Calculations on WMoC2 in P-6, No. 174 with optB86b-vdW yield a density of states within about 0.4 eV of the Fermi level of 0.226 states/eV per atom. Calculations on CsCl-type iron monosilicide with HSE12s yield a theoretical band gap of 0.00 eV. Measurements on FeSi (cubic) find a band gap of 0.06 eV (approximate, at or below 100 K; gap disappears on warming). Calculations on B11 TiAg in P4/nmm, No. 129 with PBEsol+DMFT yield a largest lasting moment of a d shell in the paramagnet of 0.065 μB, a largest instantaneous moment of a d shell of 1.672 μB and a mass enhancement of the quasiparticles of 1.129. With BLYP, we obtain for AgHfPO5 in C2/c, No. 15 a volume of 13.9 Å³/atom.